Computed values

When a F$_{i}$ center in bromellite (BeO) is calculated with r²SCAN (remark: the guest may have taken a host atom's site; this charge state isn't settled), the nearest-neighbor F-Be distance (charge state +2) is 1.68 Å.